DFT (PBEsol) predicts that Ag2BeS4Si in I-4, no. 82 has a C13 of 66.64 GPa, a C33 of 93.47 GPa, a C44 of 26.44 GPa, a Poisson's ratio νH in the Hill approximation of 0.359, a longitudinal sound velocity vl (polycrystalline) of 5.139 km/s and a S-wave velocity of the polycrystalline material of 2.412 km/s. r2SCAN meta-GGA gives La2MnO2 in I4/mmm (remark: not the ground state; doubtful: it relaxed to a cell whose proportions differ from the given one's by over 8%) a C13 of 28.19 GPa, a C33 of 49.05 GPa, a C44 of 19.58 GPa, a maximum spin magnetic moment on a single atom of 5.360 Bohr magnetons, a Poisson's ratio νH in the Hill approximation of 0.253 and a longitudinal sound velocity vl (polycrystalline) of 4.001 km/s.